Computed values

Formula, Symmetry, Method, Computed largest eigenvalue gap in the neighborhood of the Fermi level [eV], Computed occupied-unoccupied gap [eV]
CsCd₄P₃, "P4/mmm, no. 123", DFT (LDA), 0.341, 0.341